Calculated properties

La₃IrC₄ (C2/m) was studied in r2SCAN+rVV10, where its shear modulus equals 35 GPa and its tensile modulus equals 94 GPa. LaLu(BO₃)₂ (P2₁/m) was studied in r²SCAN, where its calculated bandgap equals 4.34 eV.